Formula  System  Functional  Remark  ³¹P isotropic hyperfine interaction a_iso [MHz]  Axial hyperfine parameter b of phosphorus-31 (with A∥ = a + 2b) [MHz]
gallium monophosphide  nitrogen–vacancy defect pair (NP–VGa), charge -2, spin 1/2, about C1 symmetry, nucleus: P with 3 Ga at 2.34 to 2.37 Å, with the most spin  PBEsol on HSE06 geometries  the isotropic part lacks core polarization; in a test radical the isotropic part was over 25% off the all-electron value  420  103